Calculated properties

With r2SCAN+D3(BJ), we obtain for CuC2NH2Br [P-1] (+1.2% biaxial strain in the (010) plane) a longest H–X distance (X = first-shell neighbor) of 1.083 angstrom.